DFT results

r²SCAN run on PdCuAu6 (P4/mmm) finished: unscreened plasma frequency = 7.34 eV, rms electron group velocity at E_F = 10.6 ×10⁵ m/s, bulk resistivity × electron mean free path = 10.2 ×10⁻¹⁶ Ω m², smallest principal plasma frequency = 7.32 eV, ω_p,max = 7.37 eV, ρλ product along the best axis = 10.2 ×10⁻¹⁶ Ω m²
r2SCAN+rVV10 run on Sn2SbTe4 (Cmmm) finished: unscreened plasma frequency = 3.22 eV, rms electron group velocity at E_F = 4.65 ×10⁵ m/s, bulk resistivity × electron mean free path = 25.3 ×10⁻¹⁶ Ω m², smallest principal plasma frequency = 2.80 eV, ω_p,max = 3.71 eV, ρλ product along the best axis = 19.5 ×10⁻¹⁶ Ω m²
r²SCAN run on LaPdZn3 (Cmcm) finished: unscreened plasma frequency = 3.56 eV, rms electron group velocity at E_F = 6.11 ×10⁵ m/s, bulk resistivity × electron mean free path = 25.4 ×10⁻¹⁶ Ω m², smallest principal plasma frequency = 2.77 eV, ω_p,max = 4.27 eV, ρλ product along the best axis = 18.6 ×10⁻¹⁶ Ω m²
r²SCAN run on Y2Mg2Cu (Ibam) finished: unscreened plasma frequency = 2.55 eV, rms electron group velocity at E_F = 3.07 ×10⁵ m/s, bulk resistivity × electron mean free path = 25.9 ×10⁻¹⁶ Ω m², smallest principal plasma frequency = 2.38 eV, ω_p,max = 2.78 eV, ρλ product along the best axis = 22.4 ×10⁻¹⁶ Ω m²
r²SCAN run on Ta2Rh5Ga (Pbam) finished: unscreened plasma frequency = 1.70 eV, rms electron group velocity at E_F = 3.58 ×10⁵ m/s, bulk resistivity × electron mean free path = 64.4 ×10⁻¹⁶ Ω m², smallest principal plasma frequency = 1.44 eV, ω_p,max = 2.05 eV, ρλ product along the best axis = 43.8 ×10⁻¹⁶ Ω m²
r²SCAN run on HfZrTiNi4As4 (Pm) finished: unscreened plasma frequency = 1.12 eV, rms electron group velocity at E_F = 1.89 ×10⁵ m/s, bulk resistivity × electron mean free path = 84.3 ×10⁻¹⁶ Ω m², smallest principal plasma frequency = 0.89 eV, ω_p,max = 1.24 eV, ρλ product along the best axis = 72.1 ×10⁻¹⁶ Ω m²
r²SCAN run on CaAu2P (Cm) finished: unscreened plasma frequency = 3.49 eV, rms electron group velocity at E_F = 4.82 ×10⁵ m/s, bulk resistivity × electron mean free path = 20.9 ×10⁻¹⁶ Ω m², smallest principal plasma frequency = 2.68 eV, ω_p,max = 4.50 eV, ρλ product along the best axis = 14.2 ×10⁻¹⁶ Ω m²
r2SCAN+rVV10 run on ZrInSb (P4/nmm) finished: unscreened plasma frequency = 4.11 eV, rms electron group velocity at E_F = 6.21 ×10⁵ m/s, bulk resistivity × electron mean free path = 18.5 ×10⁻¹⁶ Ω m², smallest principal plasma frequency = 3.33 eV, ω_p,max = 4.46 eV, ρλ product along the best axis = 15.9 ×10⁻¹⁶ Ω m²
r²SCAN run on TaMn4Ir (F-43m) finished: unscreened plasma frequency = 2.06 eV, rms electron group velocity at E_F = 1.95 ×10⁵ m/s, bulk resistivity × electron mean free path = 24.6 ×10⁻¹⁶ Ω m²
r²SCAN run on Sr2Pd3Sn4Ge (P-4m2) finished: unscreened plasma frequency = 4.25 eV, rms electron group velocity at E_F = 6.61 ×10⁵ m/s, bulk resistivity × electron mean free path = 19.0 ×10⁻¹⁶ Ω m², smallest principal plasma frequency = 2.25 eV, ω_p,max = 4.96 eV, ρλ product along the best axis = 14.2 ×10⁻¹⁶ Ω m²
r²SCAN run on CuCo5Te8 (F-43m) finished: unscreened plasma frequency = 2.18 eV, rms electron group velocity at E_F = 4.40 ×10⁵ m/s, bulk resistivity × electron mean free path = 49.8 ×10⁻¹⁶ Ω m², transport spin polarisation = 96 %
r2SCAN+rVV10 run on Ba2SnBi3 (Pnma) finished: unscreened plasma frequency = 2.21 eV, rms electron group velocity at E_F = 4.57 ×10⁵ m/s, bulk resistivity × electron mean free path = 48.8 ×10⁻¹⁶ Ω m², smallest principal plasma frequency = 1.26 eV, ω_p,max = 2.80 eV, ρλ product along the best axis = 32.0 ×10⁻¹⁶ Ω m²